First-principles data

TlAg2SrF8 (P2/m) by HSE06 -> calculated Eg^dir 0.33 eV
Y2CuGa5 (I4mm) by r2SCAN -> stiffness matrix element C11 132 GPa, stiffness matrix element C12 17.6 GPa, stiffness matrix element C13 48.8 GPa, stiffness matrix element C33 112 GPa, stiffness matrix element C44 47.7 GPa, stiffness matrix element C66 57.8 GPa
antifluorite Mg2Ge (Fm-3m) by HSE06 -> calculated Eg^dir 1.75 eV, calculated band-gap energy (incl. SOC) 0.44 eV [expt.: smallest direct gap 1.64 eV, band gap 0.54 eV (antifluorite, 298 K)]
C3H6IN3S2 (C2/c) by r2SCAN+rVV10 shifted to the HSE06 gap -> direct-transition absorption onset at α = 1 × 10⁴ cm⁻¹ 3.53 eV, calculated E_onset − Eg 0.08 eV, direct-transition absorption onset at α = 10 × 10⁴ cm⁻¹ 3.76 eV, direct absorption coefficient at 589 nm 0.00 per μm, ideal PCE at 0.5 μm absorber thickness (direct transitions only) 1.2 %
Al9Co3Y2 (Cmcm) by r2SCAN -> NN Co–Al separation 2.46 Å, NN Y–Al separation 2.95 Å
AlTaB4 (P6/mmm) by r2SCAN -> occupation n_5d per Ta atom 3.9, centre of gravity of the occupied Ta 5d states with respect to the Fermi energy -4.37 eV, occupation n_3p per Al atom 1.4, centre of gravity of the occupied Al 3p states with respect to the Fermi energy -9.01 eV, occupation n_2p per B atom 2.7, centre of gravity of the occupied B 2p states with respect to the Fermi energy -6.26 eV
Cs4SBrF (P2_1/m) by HSE06 -> calculated electronic band gap 2.72 eV
PaO(OH)Se (P21/m) by r2SCAN -> electron DOS mass mde 16 m0, Nc at 300 K 1.7e+21 per cm³, energy distance from the lowest conduction band to the next 0.00 eV, mh* 0.48 m0, hole DOS effective mass 0.82 m0, VB effective density of states at 300 K 1.8e+19 per cm³